Crystal & System & Method & Remark & Result \\
\hline
amorphous In-Ga mixed oxide with a molar In-to-Ga ratio of 1:5 & Ga atom (bonded to 5 O at 1.86 to 2.14 Å), defect-free, melt-quenched sample 6 & LAK on r²SCAN geometries & such values missed their lab check; a learned potential made the glass & nuclear quadrupole coupling constant C_Q of ⁷¹Ga -16.2 MHz \\
amorphous Ga-Zn mixed oxide with a molar Ga-to-Zn ratio of 2:1 & Ga atom (with a share of the trapped electrons; neighbours O at 1.90, 1.98, 2.03 and 2.18 Å; nearest metal Ga at 2.53 Å; 1.55 Å from the defect) at an O vacancy with one H 2.6 Å away (charge -1; as H on metal; the missing O was bonded to 3 Ga; the metals nearest to the vacant site are Ga at 1.4 Å, Ga at 1.6 Å, Ga at 2.2 Å, Ga at 3.4 Å and Zn at 3.4 Å) & HSE06 on r²SCAN geometries & such values missed their lab check; a learned potential made the glass; metals trap two of the electrons & nuclear quadrupole coupling constant C_Q of ⁷¹Ga -18.6 MHz; asymmetry parameter η of the electric field gradient tensor 0.49 \\
amorphous In-Ga mixed oxide with a molar In-to-Ga ratio of 1:1 & Ga atom (bonded to 4 O; 3.92 Å from the defect) at interstitial H (charge -1; as H on metal; nearest metals Ga at 1.5 Å, In at 2.0 Å, In at 2.8 Å, Ga at 3.1 Å and In at 3.5 Å) & r2SCAN & such values missed their lab check; a learned potential made the glass; usually not the lowest form at this charge & nuclear quadrupole coupling constant C_Q of ⁷¹Ga 16.4 MHz; asymmetry parameter η of the electric field gradient tensor 0.78 \\
amorphous Ga-Zn mixed oxide with a molar Ga-to-Zn ratio of 5:1 & Ga atom (bonded to 5 O; 3.38 Å from the defect) at an O vacancy with one H 2.9 Å away (charge -1; as H on metal; the missing O was bonded to 3 Ga; the metals nearest to the vacant site are Ga at 1.6 Å, Ga at 1.6 Å, Ga at 2.1 Å, Ga at 3.4 Å and Ga at 3.4 Å) & r2SCAN & such values missed their lab check; a learned potential made the glass; metals trap two of the electrons & nuclear quadrupole coupling constant C_Q of ⁷¹Ga 3.4 MHz; asymmetry parameter η of the electric field gradient tensor 0.55 \\
amorphous In-Ga oxide (In:Ga = 1:2) & Ga atom (bonded to 4 O at 1.82 to 1.91 Å), defect-free, quenched sample 7 & r²SCAN with semicore states & such values missed their lab check; a learned potential made the glass & nuclear quadrupole coupling constant C_Q of ⁷¹Ga -25.4 MHz \\
amorphous In-Ga-Zn-O (In:Ga:Zn = 2:1:3) & Ga atom (neighbours O at 1.82, 1.85 and 1.86 Å; H at 1.67 Å; nearest metal Zn at 2.94 Å; 1.67 Å from the defect) at an O vacancy holding one H (charge -1; as H on metal; the missing O was bonded to 1 Ga and 3 Zn; nearest metals Ga at 1.8 Å, Zn at 1.9 Å, Zn at 2.5 Å, Zn at 2.9 Å and Zn at 3.3 Å) & HSE06 on r²SCAN geometries & such values missed their lab check; a learned potential made the glass; it may ionize in a larger cell; metals trap two of the electrons, and in HSE06 such forms are almost never as stable as charge +1; the sign means little, as η is near 1 & nuclear quadrupole coupling constant C_Q of ⁷¹Ga -16.1 MHz; asymmetry parameter η of the electric field gradient tensor 0.91 \\
amorphous In-Ga mixed oxide with a molar In-to-Ga ratio of 3:1 & Ga atom (bonded to 4 O; 3.91 Å from the defect) at an O vacancy holding one H (charge +1; as H on metal; the missing O was bonded to 3 In; nearest metals In at 2.2 Å, In at 2.5 Å, In at 2.6 Å, In at 2.8 Å and Ga at 3.0 Å) & r2SCAN & such values missed their lab check; a learned potential made the glass & nuclear quadrupole coupling constant C_Q of ⁷¹Ga 12.1 MHz; asymmetry parameter η of the electric field gradient tensor 0.58 \\
amorphous In-Ga-Zn oxide (In:Ga:Zn = 3:1:1) & Ga atom (bonded to 4 O; 3.60 Å from the defect) at an O vacancy with one H 2.7 Å away (charge -1; as H on metal; the missing O was bonded to 2 In and 1 Ga; the metals nearest to the vacant site are In at 1.5 Å, Ga at 1.7 Å, In at 2.9 Å, Zn at 3.2 Å and In at 3.3 Å) & HSE06 on r²SCAN geometries & such values missed their lab check; a learned potential made the glass; metals trap two of the electrons, and in HSE06 such forms are almost never as stable as charge +1; includes a lasting rearrangement of the glass & nuclear quadrupole coupling constant C_Q of ⁷¹Ga -16.5 MHz \\
amorphous In-Ga-Zn-O (In:Ga:Zn = 1:1:2) & Ga atom (bonded to 4 O; 3.99 Å from the defect) at an O vacancy holding one H (charge +1; as H on metal; the missing O was bonded to 1 Ga and 3 Zn; nearest metals Zn at 1.8 Å, Zn at 1.8 Å, Zn at 2.2 Å, Ga at 2.7 Å and Zn at 3.3 Å) & r2SCAN & such values missed their lab check; a learned potential made the glass; the sign means little, as η is near 1 & nuclear quadrupole coupling constant C_Q of ⁷¹Ga -12.3 MHz; asymmetry parameter η of the electric field gradient tensor 0.98 \\
amorphous In-Ga-Zn-O (In:Ga:Zn = 1:4:1) & Ga atom (bonded to 4 O; 3.88 Å from the defect) at interstitial H (charge -1; as H on metal; nearest metals In at 1.9 Å, In at 2.1 Å, Ga at 2.8 Å, In at 3.0 Å and Ga at 3.0 Å) & r2SCAN & such values missed their lab check; a learned potential made the glass; usually not the lowest form at this charge & nuclear quadrupole coupling constant C_Q of ⁷¹Ga 24.5 MHz; asymmetry parameter η of the electric field gradient tensor 0.27 \\
amorphous Ga-Zn mixed oxide with a molar Ga-to-Zn ratio of 1:1 & Ga atom (bonded to 5 O; to 4 O without the defect; 2.55 Å from the defect) at interstitial H (charge -1; as a hydroxyl; nearest metals Zn at 2.4 Å, Zn at 2.5 Å, Ga at 2.6 Å, Ga at 2.8 Å and Zn at 3.0 Å) & LAK on r²SCAN geometries & such values missed their lab check; a learned potential made the glass; metals trap two of the electrons; includes a lasting rearrangement of the glass & nuclear quadrupole coupling constant C_Q of ⁷¹Ga 25.9 MHz \\
amorphous In-Ga-Zn-O (In:Ga:Zn = 1:2:1) & Ga atom (bonded to 4 O; 3.78 Å from the defect) at an O vacancy holding one H (charge +1; as H on metal; the missing O was bonded to 2 In, 1 Ga and 1 Zn; nearest metals Zn at 2.0 Å, In at 2.2 Å, In at 2.3 Å, Ga at 2.5 Å and In at 3.3 Å) & HSE06 on r²SCAN geometries & such values missed their lab check; a learned potential made the glass & nuclear quadrupole coupling constant C_Q of ⁷¹Ga 14.1 MHz \\
amorphous In-Ga-Zn-O (In:Ga:Zn = 3:2:1) & Ga atom (bonded to 4 O; 3.74 Å from the defect) at an O vacancy (charge 0; the missing O was bonded to 3 In; nearest metals In at 1.7 Å, In at 2.0 Å, In at 2.3 Å, Ga at 3.0 Å and Ga at 3.5 Å) & HSE06 on r²SCAN geometries & such values missed their lab check; a learned potential made the glass & nuclear quadrupole coupling constant C_Q of ⁷¹Ga -17.4 MHz \\
amorphous Ga2O3 & Ga atom (bonded to 4 O; 2.39 Å from the defect) at an O vacancy holding two H (charge +2; as one H on metal and a hydroxyl; the missing O was bonded to 3 Ga; nearest metals Ga at 1.7 Å, Ga at 2.1 Å, Ga at 2.9 Å, Ga at 3.3 Å and Ga at 3.4 Å) & HSE06 on r²SCAN geometries & such values missed their lab check; a learned potential made the glass & nuclear quadrupole coupling constant C_Q of ⁷¹Ga 33.0 MHz \\
amorphous In-Ga-Zn oxide (In:Ga:Zn = 1:3:2) & Ga atom (bonded to 4 O at 1.80 to 1.87 Å), defect-free, quenched sample 8 & LAK on r²SCAN geometries & such values missed their lab check; a learned potential made the glass & nuclear quadrupole coupling constant C_Q of ⁷¹Ga -14.8 MHz \\
amorphous In-Ga-Zn oxide (In:Ga:Zn = 2:3:1) & Ga atom (bonded to 4 O at 1.82 to 1.91 Å) (the lower in coupling of 2 such), defect-free, quenched sample 7 & LAK on r²SCAN geometries & such values missed their lab check; a learned potential made the glass & nuclear quadrupole coupling constant C_Q of ⁷¹Ga -12.2 MHz \\
amorphous In-Ga-Zn oxide (In:Ga:Zn = 10:1:1) & Ga atom (bonded to 4 O; 3.66 Å from the defect) at an O vacancy holding two H (charge 0; as two H on metals; the missing O was bonded to 3 In and 1 Ga; nearest metals Ga at 1.8 Å, In at 2.3 Å, In at 2.4 Å, In at 2.5 Å and In at 3.6 Å) & LAK on r²SCAN geometries & such values missed their lab check; a learned potential made the glass; includes a lasting rearrangement of the glass & nuclear quadrupole coupling constant C_Q of ⁷¹Ga 12.7 MHz \\
amorphous Ga-Zn mixed oxide with a molar Ga-to-Zn ratio of 1:2 & Ga atom (bonded to 4 O; 2.62 Å from the defect) at interstitial H (charge +1; as a hydroxyl; nearest metals Zn at 2.4 Å, Zn at 2.4 Å, Zn at 2.4 Å, Ga at 2.6 Å and Zn at 2.8 Å) & HSE06 on r²SCAN geometries & such values missed their lab check; a learned potential made the glass; includes a lasting rearrangement of the glass & nuclear quadrupole coupling constant C_Q of ⁷¹Ga 10.5 MHz \\
amorphous In-Ga mixed oxide with a molar In-to-Ga ratio of 2:1 & Ga atom (bonded to 5 O at 1.87 to 2.25 Å), defect-free, melt-quenched sample 3 & LAK on r²SCAN geometries & such values missed their lab check; a learned potential made the glass & nuclear quadrupole coupling constant C_Q of ⁷¹Ga 15.7 MHz \\
amorphous Ga-Zn mixed oxide with a molar Ga-to-Zn ratio of 1:5 & Ga atom (bonded to 4 O at 1.82 to 1.93 Å), defect-free, melt-quenched sample 6 & LAK on r²SCAN geometries & such values missed their lab check; a learned potential made the glass & nuclear quadrupole coupling constant C_Q of ⁷¹Ga 17.4 MHz \\
amorphous In-Ga-Zn-O (In:Ga:Zn = 1:3:6) & Ga atom (bonded to 4 O; 3.25 Å from the defect) at an O vacancy (charge +2; the missing O was bonded to 2 Ga and 2 Zn; nearest metals Zn at 2.1 Å, Ga at 2.5 Å, Zn at 2.5 Å, Ga at 3.3 Å and Ga at 3.3 Å) & r2SCAN & such values missed their lab check; a learned potential made the glass; includes a lasting rearrangement of the glass & nuclear quadrupole coupling constant C_Q of ⁷¹Ga -15.5 MHz; asymmetry parameter η of the electric field gradient tensor 0.46 \\
amorphous In-Ga-Zn-O (In:Ga:Zn = 4:1:1) & Ga atom (bonded to 5 O; 2.54 Å from the defect) at interstitial H (charge +1; as a hydroxyl; nearest metals Zn at 2.3 Å, Ga at 2.5 Å, In at 2.6 Å, In at 3.4 Å and In at 3.4 Å) & r2SCAN & such values missed their lab check; a learned potential made the glass; includes a lasting rearrangement of the glass & nuclear quadrupole coupling constant C_Q of ⁷¹Ga 12.7 MHz; asymmetry parameter η of the electric field gradient tensor 0.54 \\
amorphous In-Ga-Zn-O (In:Ga:Zn = 1:1:4) & Ga atom (bonded to 4 O; to 5 O without the defect; 3.96 Å from the defect) at an O vacancy (charge +2; the missing O was bonded to 4 Zn; nearest metals Zn at 1.9 Å, Zn at 2.0 Å, Zn at 2.2 Å, Zn at 2.5 Å and Zn at 3.4 Å) & r2SCAN & such values missed their lab check; a learned potential made the glass; includes a lasting rearrangement of the glass & nuclear quadrupole coupling constant C_Q of ⁷¹Ga -18.2 MHz; asymmetry parameter η of the electric field gradient tensor 0.63 \\
low-density a-InGaZnO₄ model with ρ = 5.53 g·cm⁻³ & Ga atom (bonded to 4 O; 3.41 Å from the defect) at an O vacancy holding two H (charge 0; as two H on metals; the missing O was bonded to 3 In and 1 Ga; nearest metals Ga at 1.9 Å, In at 2.3 Å, In at 2.4 Å, In at 2.8 Å and Zn at 3.3 Å) & HSE06 on r²SCAN geometries & such values missed their lab check; a learned potential made the glass; includes a lasting rearrangement of the glass & nuclear quadrupole coupling constant C_Q of ⁷¹Ga -12.3 MHz \\